Computed values

[DFT (LDA)] Sn2ZrS3Te3 in P3m1, +1.6% uniaxial strain along [11-20]: density of states within about 0.2 eV of the Fermi level = 0.254 states/eV per atom
[DFT-PBEsol] TaNbW6 in P4/mmm (remark: doubtful: it relaxed to a cell whose proportions differ from the given one's by over 8%): volume = 16.1 Å³/atom
[hybrid DFT (HSE06)] Zn7S3Se4 in Imm2, +1% biaxial strain in the (001) plane: calculated smallest direct gap = 2.583 eV
[DFT-PBEsol] Mn2CoPd9 in I4/mmm, I4/mmm order with 67% unlike pairs: net moment = 1.00 μB/atom
[MACE-MPA-0 (machine-learned potential)] KAlSe2 in I4/mcm, -2.4% biaxial strain in the (001) plane: energy relative to the unstrained cell = 5.576 meV/atom, mean in-plane stress, positive in tension = -1.454 GPa
[hybrid DFT (HSE06)] TiAu4 in I4/m, +1% uniaxial strain along [100]: volume = 16.9 Å³/atom
[GW (G₀W₀@r²SCAN)] Pb2ZnS2Se in Cmc21, -1% biaxial strain in the (001) plane: calculated smallest direct gap = 2.130 eV
[DFT (LDA)] Sc2SnGeO5 in P3m1 (remark: doubtful: the gap is so narrow that the bands may be crossed or inverted): calculated band gap = 0.14 eV